DFT results

Calculations on a vacancy on the Si sublattice in zinc-blende SiGe (an ordered alloy, charge -3, spin 1/2, about C2v symmetry, nucleus: Ge with 4 Si at 2.40 to 2.41 Å, 4.16 Å from the atom with the most spin, mean of 4 alike) with r²SCAN on HSE06 geometries (remark: the isotropic part lacks core polarization) yield an isotropic ⁷³Ge hyperfine coupling a of -6.67 MHz and an axial ⁷³Ge hyperfine coupling b (A∥ = a + 2b) of -1.03 MHz.
Calculations on a vacancy paired with interstitial O in germanium-I (at the measured lattice, charge -1, spin 1/2, about Cs symmetry, nucleus: Ge with 4 Ge at 2.46 to 2.55 Å, 5.55 Å from the atom with the most spin) with DD-PBE0 on HSE06 geometries (remark: probably depends on the cell's size; sensitive to the k-mesh; the isotropic part lacks core polarization) yield an isotropic ⁷³Ge hyperfine coupling a of -31.9 MHz and an axial ⁷³Ge hyperfine coupling b (A∥ = a + 2b) of -2.14 MHz.
Calculations on a vacancy on the Ge sublattice in rutile germanium(IV) oxide in P42/mnm, No. 136 (charge -3, spin 1/2, about C1 symmetry, nucleus: Ge with 6 O at 1.74 to 1.97 Å, 1.91 Å from the atom with the most spin) with hybrid DFT (HSE06) (remark: the isotropic part lacks core polarization) yield an isotropic ⁷³Ge hyperfine coupling a of 10.3 MHz and an axial ⁷³Ge hyperfine coupling b (A∥ = a + 2b) of 0.34 MHz.